| formula | symmetry | case | method | remark | result |
|---|---|---|---|---|---|
| Mg<sub>5</sub>Sn<sub>2</sub>Si<sub>2</sub> | Cmce | - | DFT-r2SCAN | - | Sn 5s PDOS at E<sub>F</sub> (states/eV/Sn atom) 0.052; Sn 5p PDOS at E<sub>F</sub> (states/eV/Sn atom) 0.37; Si 3p PDOS at E<sub>F</sub> (states/eV/Si atom) 0.15 |
| YScMgRu | P4mm | - | DFT-r2SCAN | metallic, and in good metals electrons carry most of the heat | bulk-to-shear modulus ratio 1.95; longitudinal wave speed c<sub>L</sub> 4.76 km s⁻¹; shear wave velocity 2.63 km s⁻¹; Debye velocity 2.93 km s⁻¹; Debye temperature θ<sub>D</sub> 310 K; κ<sub>ph</sub>,min 0.71 W m⁻¹ K⁻¹ |
| AcCoSn<sub>2</sub> | Cmcm | - | DFT-r2SCAN | - | Ac 6d PDOS at E<sub>F</sub> (states/eV/Ac atom) 0.25; Ac 5f PDOS at E<sub>F</sub> (states/eV/Ac atom) 0.054; Co 3d PDOS at E<sub>F</sub> (states/eV/Co atom) 0.60; Sn 5s PDOS at E<sub>F</sub> (states/eV/Sn atom) 0.019; Sn 5p PDOS at E<sub>F</sub> (states/eV/Sn atom) 0.11 |
| BaPdZn<sub>2</sub> | R-3m | - | DFT-r2SCAN | - | unscreened plasma energy of the conduction electrons 4.74 eV; lowest principal unscreened plasma frequency 2.64 eV; energy of the lowest-lying plasmon 6.51 eV; −ε<sub>1</sub>/ε<sub>2</sub> at 633 nm 0.80; total solar absorptance of an opaque surface 38 %; luminous transmittance of a 10 nm thick film 46 % |
| TaNbB<sub>2</sub> | Amm2 | - | DFT-r2SCAN | - | Fermi-level DOS including spin-orbit effects 0.21 per eV per atom; E<sub>coh</sub> (SOC) 7.43 eV per atom |
| LiHoSn | P6<sub>3</sub>mc | - | DFT-r2SCAN | - | bulk modulus B 58 GPa |
| pentahydroborite (CaB<sub>2</sub>O(OH)<sub>6</sub>·2H<sub>2</sub>O) | - | - | r2SCAN+rVV10 | - | elastic stiffness constant C<sub>44</sub> 20.5 GPa; elastic stiffness constant C<sub>55</sub> 26.0 GPa; elastic stiffness constant C<sub>66</sub> 25.0 GPa; elastic stiffness constant C<sub>14</sub> -1.7 GPa; elastic stiffness constant C<sub>15</sub> 2.1 GPa; elastic stiffness constant C<sub>16</sub> -1.4 GPa |
| orthorhombic TlFeO3 | Pnma, no. 62 | - | r2SCAN+U | - | NN Fe–O separation 2.01 Å; NN Tl–O separation 2.23 Å |
| ZrH<sub>2</sub>I<sub>6</sub> | C2/c | - | r2SCAN+rVV10 | - | cell volume per atom 35.2 Å³ per atom |
| SrEuZrTiO6 | F-43m | 151Eu Mössbauer spectrum | DFT-r2SCAN | - | Eu isomer shift relative to EuF<sub>3</sub> -13.5 mm/s; Eu quadrupole interaction eQV_zz 0.00 mm/s |
| HfTi<sub>3</sub>In<sub>3</sub> | P6<sub>3</sub>/m | - | DFT-r2SCAN | - | ⟨V<sub>Bader</sub>⟩(Hf) 19.0 Å3; ⟨V<sub>Bader</sub>⟩(Ti) 15.2 Å3; ⟨V<sub>Bader</sub>⟩(In) 24.7 Å3 |
| C<sub>19</sub>H<sub>17</sub>NS | P-1 | - | r2SCAN+rVV10 | - | ⟨V<sub>Bader</sub>⟩(C) 10.5 Å3; ⟨V<sub>Bader</sub>⟩(H) 6.5 Å3; ⟨V<sub>Bader</sub>⟩(N) 15.9 Å3; ⟨V<sub>Bader</sub>⟩(S) 28.2 Å3 |
| trigonal BaSi<sub>2</sub> | - | - | DFT-r2SCAN | - | imaginary dielectric function ε<sub>2</sub> (interband only) at 0.5 eV 10; imaginary dielectric function ε<sub>2</sub> (interband only) at 0.75 eV 10; imaginary dielectric function ε<sub>2</sub> (interband only) at 1 eV 10; imaginary dielectric function ε<sub>2</sub> (interband only) at 1.25 eV 8.4; imaginary dielectric function ε<sub>2</sub> (interband only) at 1.5 eV 8.9; imaginary dielectric function ε<sub>2</sub> (interband only) at 2 eV 12 |
| Ag<sub>2</sub>Cr<sub>2</sub>PS<sub>6</sub> | C2/m | - | DFT-r2SCAN | - | b-axis hole effective mass 0.78 m0; hole eff. mass (a direction) 1.4 m0; m<sub>h</sub>* (∥ c) 41 m0 |
| TaWZn4 | F-43m | - | DFT-r2SCAN | - | Ta 5d PDOS at E<sub>F</sub> (states/eV/Ta atom) 0.46; W 5d PDOS at E<sub>F</sub> (states/eV/W atom) 0.68; Zn 3d PDOS at E<sub>F</sub> (states/eV/Zn atom) 0.016 |
| Dy<sub>3</sub>Au<sub>3</sub>Sb<sub>4</sub> | I-43d | - | DFT-HSE06 | 4f levels left out | calculated smallest direct band-gap energy E<sub>g</sub>,dir 1.13 eV; calculated band gap in the presence of spin-orbit coupling 0.86 eV; calculated direct gap E<sub>g</sub>,dir with spin-orbit coupling included 1.00 eV |
| La<sub>2</sub>Se<sub>2</sub>S | Cmc2<sub>1</sub> | - | r2SCAN+rVV10 | - | elastic stiffness constant C<sub>44</sub> 22.8 GPa; elastic stiffness constant C<sub>55</sub> 34.0 GPa; elastic stiffness constant C<sub>66</sub> 28.3 GPa |
| Nb<sub>2</sub>Ni<sub>9</sub>Ga | P4/mmm | - | DFT-r2SCAN | - | average interband ε₂ between 800 and 2500 nm 46 |
| YPdIn2 | I4mm | - | DFT-r2SCAN | - | Y 4d PDOS at E<sub>F</sub> (states/eV/Y atom) 0.57; Pd 4d PDOS at E<sub>F</sub> (states/eV/Pd atom) 0.14; In 5s PDOS at E<sub>F</sub> (states/eV/In atom) 0.027; In 5p PDOS at E<sub>F</sub> (states/eV/In atom) 0.29 |
| SrCa<sub>3</sub>Ru<sub>4</sub>O<sub>12</sub> | Pm | - | DFT-r2SCAN | - | number of 4d electrons per ruthenium atom in filled states 5.9; centroid of the occupied Ru 4d PDOS (E<sub>F</sub> = 0) -4.08 eV; number of 2p electrons per oxygen atom in filled states 5.0; centroid of the occupied O 2p PDOS (E<sub>F</sub> = 0) -4.49 eV |
| La<sub>2</sub>MgRh<sub>4</sub>Sb<sub>3</sub> | P-4m2 | - | DFT-r2SCAN | - | bulk modulus B 119 GPa |
| Ag2GaAl4 | R-3m | - | DFT-r2SCAN | - | imaginary dielectric function ε<sub>2</sub> (interband only) at 0.5 eV 158; imaginary dielectric function ε<sub>2</sub> (interband only) at 0.75 eV 84; imaginary dielectric function ε<sub>2</sub> (interband only) at 1 eV 53; imaginary dielectric function ε<sub>2</sub> (interband only) at 1.25 eV 42; imaginary dielectric function ε<sub>2</sub> (interband only) at 1.5 eV 48; imaginary dielectric function ε<sub>2</sub> (interband only) at 2 eV 24 |
| ScNiB<sub>4</sub> | Pbam | - | DFT-r2SCAN | - | unscreened plasma energy of the conduction electrons 3.35 eV; lowest principal unscreened plasma frequency 2.38 eV; energy of the lowest-lying plasmon 22.09 eV; total solar absorptance of an opaque surface 50 %; luminous transmittance of a 10 nm thick film 34 %; energy width ΔE of the hyperbolic window 0.00 eV |
| FeInVF<sub>6</sub> | C2 | - | r2SCAN+U | - | band gap pressure coefficient -31.6 meV/GPa; calculated volume deformation potential of the band gap a<sub>V</sub> 0.99 eV; calculated a<sub>V</sub> (lowest direct gap) 1.09 eV; volume dependence of the magnetic moment, ∂ln m/∂ln V 0.00; bulk modulus 31.5 GPa |